Zn2SnSe4 [I-42m], Ti substituting for Sn, 1 in 5
functional: HSE06 hybrid DFT
energy of substitution: -1.7 eV

CuAu-type NbIr, substitutional scandium impurity at the iridium site (ScIr), 1 of 16 replaced
functional: DFT (PBEsol)
energy of substitution: 1.4 eV

Ca3AsClBr2 [P4/mmm], substitutional antimony impurity at the arsenic site (SbAs), 1 of 4 replaced
functional: rev-vdW-DF2
remark: doubtful: it includes the strain energy of another functional's geometry
energy of substitution: 0.8 eV

SnSi3 [P-4m2], Bi substituting for Sn (site 2 of 2), 1 in 6
functional: HSE06 hybrid DFT
energy of substitution: 1.2 eV

Al4B2As3Sb3 [Cm], substitutional bismuth impurity at the antimony site (BiSb) (site 2 of 3), 1 of 9 replaced
functional: r2SCAN+D3(BJ)-ATM
energy of substitution: 0.8 eV

NiV2Se6 [C2/m], substitutional titanium impurity at the vanadium site (Ti(V)), 1 of 6 replaced
functional: PET-MAD-S 1.6 (machine-learned potential)
remark: doubtful: it includes the strain energy of another functional's geometry
energy of substitution: -1.2 eV

orthorhombic perovskite CaTiO3, substitutional lead impurity at the titanium site (PbTi), 1 of 8 replaced
functional: r2SCAN meta-GGA
energy of substitution: 8.1 eV

LaNi2Al3 [P6/mmm], substitutional yttrium impurity at the lanthanum site (YLa), 1 of 9 replaced
functional: DFT-LDA
remark: doubtful: it includes the strain energy of another functional's geometry
energy of substitution: -0.3 eV